First-principles data

Task: estimate the DFT-r2SCAN result for LiLuSTe (space group #156).
Answer: bulk modulus 43 GPa

Task: estimate the DFT-r2SCAN result for niobium copper silicide (NbCuSi2) (space group #129).
Answer: bulk modulus 173 GPa

Task: estimate the DFT-r2SCAN result for GeIn4Sb2Te (space group #121).
Answer: bulk modulus 43 GPa

Q: What does DFT-r2SCAN give for LiBeP (space group P4/nmm)?
A: The bulk modulus is 64 GPa.

Task: estimate the r2SCAN+rVV10 result for perovskite gadolinium scandate.
Answer: bulk modulus 182 GPa

Q: What does r2SCAN+rVV10 give for potassium sodium aluminum arsenide (K2NaAlAs2) (space group #72)?
A: The bulk modulus is 27 GPa.

Task: estimate the DFT-r2SCAN result for SrTiGeO5 (space group P21/c).
Answer: bulk modulus 115 GPa

Task: estimate the r2SCAN+rVV10 result for barium strontium magnesium arsenide (BaSrMgAs2) (space group #36).
Answer: bulk modulus 41 GPa